Simulation summary

Task: estimate the phonons at Γ and the response to a field (r2SCAN+rVV10) result for CuSbTeSe (Pnma) (temperature: 600, bands: hse06, carriers: electrons, doping: 19).
Answer: static permittivity, as AMSET was given it 24.1 and polar phonon's effective energy 14 meV